First-principles data

DFT (r2SCAN) predicts that an In atom (neighbours O at 2.07, 2.13, 2.16, 2.21, 2.33 and 2.34 Å; nearest metal In at 3.03 Å; 5.02 Å from the defect) at an O vacancy holding one H (charge 0; as H on metal; the missing O was bonded to 1 In, 1 Ga and 2 Zn; nearest metals Ga at 1.8 Å, Zn at 1.9 Å, Zn at 2.2 Å, In at 2.4 Å and Zn at 3.4 Å) in non-crystalline InGaZnO4 formed by cooling at 270 kelvin per picosecond (remark: a learned potential made the glass; it may ionize in a larger cell; this form is never the stable one in HSE06) has a s-orbital spin population in the atom's PAW sphere of 0.003 electrons, an atomic p spin population (PAW sphere) of 0.000 electrons and a local d spin magnetization in the PAW sphere of 0.000 electrons.